In the lab, AgAlSnSe4 (tetragonal) shows a band gap of 1.85 eV. Within HSE06 hybrid DFT, AgAlSnSe4 [I-4] is found to have a calculated least direct gap of 2.09 eV and a calculated band gap with spin-orbit coupling of 1.97 eV.
Ag2HgSiTe4 [I-42m] was studied in r2SCAN+rVV10, where its volume equals 31.0 Å³ per atom.